- Mg4NF5 [C2/m, monoclinic]: r2SCAN highest polar longitudinal frequency 707 cm-1
- TlSmTe2 [R-3m, rhombohedral]: r2SCAN and r2SCAN+rVV10 highest polar longitudinal frequency 161 cm-1
- trippkeite (CuAs2O4): r2SCAN and HSE06 highest polar longitudinal frequency 777 cm-1
- HfGeTe4 [Cmc21]: r2SCAN and r2SCAN+rVV10 highest polar longitudinal frequency 230 cm-1